DFT results

- reaction Ni(CH2CHCH2)(Cp)* → Ni(Cp)* + CH2CHCH2* on Ni-terminated δ-Ni2Si(100) (axes b < a < c) precovered with 1.9 CH2CHCH2 per nm², 1.05 nm² cell: harmonic transition-state theory on RPBE//rev-vdW-DF2 (remark: the layer rearranges into a higher form than its reference, and a lower one may exist; no saddle was found on the path; may be too fast, as any rise to the separated fragments isn't counted) log10 γ (reaction probability per gas-phase collision with the surface, no blocking by the layer, 300 °C) -12.8
- the reaction chd* → cyclo[CH2CHCHCHCHCH]* + H* on Ru(0001) precovered with 1.3 dmpd per nm², 1.59 nm² cell, chd: 1,3-cyclohexadiene, dmpd: 2,4-dimethylpentadienyl: harmonic transition-state theory on r2SCAN+rVV10//rev-vdW-DF2 (remark: the same calculation in rev-vdW-DF2 missed its lab check on clean surfaces' barriers; any barrier to entering the layer is left out; may be too fast, as any rise to the separated fragments isn't counted) log10 γ (reaction probability per gas-phase collision with the surface, no blocking by the layer, 300 °C) 0.0